Simulation summary

With DFT-r2SCAN, we obtain for Sc5Sn3As (scandium tin arsenide) (P6_3/mcm, No. 193) a mean Bader effective charge QB of Sc of 1.45 e, a mean Bader effective charge QB of Sn of -1.89 e and a mean Bader effective charge QB of As of -1.59 e.
With DFT-r2SCAN, we obtain for intermetallic Ti2Pt3Zn (C2/m, No. 12) a DOS at the Fermi level of 0.39 per eV per atom.
Calculations on Sr2AgGaF8 (strontium silver gallium fluoride) (C2/m, No. 12) with r2SCAN shifted to the HSE06 gap yield a refractive index at 589 nm for light polarized along b of 1.50, a na(589 nm) of 1.50 and a refractive index n for 589 nm light polarised normal to (001) of 1.51.
With DFT-r2SCAN, we obtain for intermetallic CrRh (Pmma, No. 51) a number of 3d electrons per chromium atom in filled states of 4.9, an occupied Cr 3d band center relative to the Fermi level of -2.24 eV, a number of 4d electrons per rhodium atom in filled states of 8.3 and an occupied Rh 4d band center relative to the Fermi level of -3.05 eV.
Calculations on Ba3Ti2S7 (I4/mmm) with DFT-r2SCAN yield a mass density of 4.17 g/cm³.
With DFT-r2SCAN, we obtain for SmIrSb (samarium iridium antimonide) (Pnma, No. 62) a mean Bader effective charge QB of Sm of 1.58 e, a mean Bader effective charge QB of Ir of -1.48 e and a mean Bader effective charge QB of Sb of -0.10 e.
With DFT-HSE06, we obtain for intermetallic K5GaSn2 (P2_1/m, No. 11) a calculated energy gap of 0.47 eV.
Calculations on intermetallic Pt6ZnIn (P4/mmm, No. 123) with DFT-r2SCAN yield an ε2^inter(0.5 eV) of 29, an ε2^inter(0.75 eV) of 30, an ε2^inter(1 eV) of 31, an ε2^inter(1.25 eV) of 29, an ε2^inter(1.5 eV) of 29 and an ε2^inter(2 eV) of 37.
Calculations on cementite (Fe3C) (Pnma) with DFT-r2SCAN (remark: elastically unstable) yield an elastic stiffness constant C11 of 328 GPa, an elastic stiffness constant C12 of 157 GPa, an elastic stiffness constant C13 of 115 GPa, an elastic stiffness constant C22 of 370 GPa, an elastic stiffness constant C23 of 165 GPa and an elastic stiffness constant C33 of 203 GPa.
Calculations on C12H6HgI2N2O2 (Cc, No. 9) with r2SCAN+rVV10 yield a formation energy per atom of -0.10 eV per atom.
Calculations on KAgBiCl5 (potassium silver bismuth chloride) (C2/c, No. 15) with r2SCAN shifted to the HSE06 gap with spin–orbit coupling yield an energy at which direct absorption first reaches 1 per micrometre of 3.01 eV, a calculated offset of the absorption onset above the band gap of 0.03 eV, an energy at which direct absorption first reaches 10 per micrometre of 3.37 eV, a coefficient of direct absorption for 589 nm light of 0.00 per μm and a limiting efficiency of a 0.5-micrometre-thick solar cell based on the direct absorption spectrum of 4.3 %.
With DFT-r2SCAN, we obtain for C14 Laves phase Mn2Pr (remark: 4f moments left out) a volume dependence of the magnetic moment, ∂ln m/∂ln V of 0.55 and a bulk modulus B of 48.2 GPa.
With r2SCAN+rVV10, we obtain for AsCs2LiS4 (Cmc2_1, No. 36) an electron effective mass of 1.00 m0.
Calculations on NaGeNbO5 (P21/c) with DFT-r2SCAN yield a sodium electric field gradient (Vzz) of 1.23 ×10²¹ V/m², an asymmetry parameter of the electric field gradient at Na of 0.29, a size of the Na NMR quadrupolar coupling CQ of 3.10 MHz, a max. NQR freq. (Na) of 1.57 MHz, a germanium electric field gradient (Vzz) of 2.04 ×10²¹ V/m² and an asymmetry parameter of the electric field gradient at Ge of 0.99.
With DFT-r2SCAN, we obtain for YHf2Cu6 (P6/mmm) an unscreened free-carrier plasma energy ħω_p of 4.58 eV, a lowest unscreened intraband plasma energy over electric-field directions of 4.41 eV, a lowest plasmon energy of 13.75 eV, a plasmonic quality factor −ε1/ε2 at 633 nm of 0.73, a solar-weighted absorptance of an optically thick sample of 33 % and a T_vis of a 10 nm film of 30 %.
With DFT-r2SCAN, we obtain for Ag2MnSnS4 (silver manganese tin sulfide) (I-42m, No. 121) a number of 4d electrons per silver atom in filled states of 9.8, an Ag 4d-band center vs. VBM (occupied states) of -3.08 eV, a number of 3d electrons per manganese atom in filled states of 5.3, a Mn 3d-band center vs. VBM (occupied states) of -2.75 eV, a number of 5s electrons per tin atom in filled states of 1.2 and a Sn 5s-band center vs. VBM (occupied states) of -8.86 eV.
With DFT-r2SCAN, we obtain for YPt2Sn (P21/m) an atomic volume of 20.2 Å3/atom.
Calculations on ZrZn16 (Cmcm) with DFT-r2SCAN yield a formation energy per atom of -0.09 eV per atom.
With r2SCAN+rVV10, we obtain for La3BiSb2 (lanthanum bismuth antimonide) (Immm, No. 71) a La 5d partial density of states at the Fermi level per eV per La atom of 0.068, a La 4f partial density of states at the Fermi level per eV per La atom of 0.019, a Bi 6s partial density of states at the Fermi level per eV per Bi atom of 0.00, a Bi 6p partial density of states at the Fermi level per eV per Bi atom of 0.073, a Sb 5s partial density of states at the Fermi level per eV per Sb atom of 0.00 and a Sb 5p partial density of states at the Fermi level per eV per Sb atom of 0.059.
With DFT-r2SCAN, we obtain for Ba3MgPa2O9 (barium magnesium protactinium oxide) (P-3m1, No. 164) a number of 2p electrons per oxygen atom in filled states of 4.9 and an O 2p-band center vs. VBM (occupied states) of -1.91 eV.
With DFT-r2SCAN, we obtain for MnV2Te4 (C2/m) a nearest-neighbour bond length d(V–Te) of 2.70 Å and a nearest-neighbour bond length d(Mn–Te) of 2.80 Å.
Calculations on ordered SnTe0.2Se0.8 (I4, No. 79) with r2SCAN+rVV10 yield an energy separation ΔE to the next valence band of 0.29 eV.
With r2SCAN+U, we obtain for CaCl2CuO2Sr (I4mm, No. 107) an atomic volume of 17.0 Å3/atom.
With DFT-r2SCAN, we obtain for intermetallic Ti4ZnIn3 (P4/mmm, No. 123) a number of 5p electrons per indium atom in filled states of 2.5 and an occupied In 5p band center relative to the Fermi level of -3.23 eV.